We ran HSE06 on monoclinic P21/c Hf<sub>0.5</sub>Zr<sub>0.5</sub>O<sub>2</sub> with uncompensated V_O on 6.25% of the O sites (stress-free, one quasi-random Hf16Zr16O60 cell) (remark: not checked against measurements) and found that its theoretical band gap (counting any defect levels) is 1.41 eV.
We ran r²SCAN+rVV10 on Sn on the Sb site in zincblende AlSb and found that its Bader charge of the Sn atom (defect charge -1) is -1.95 e.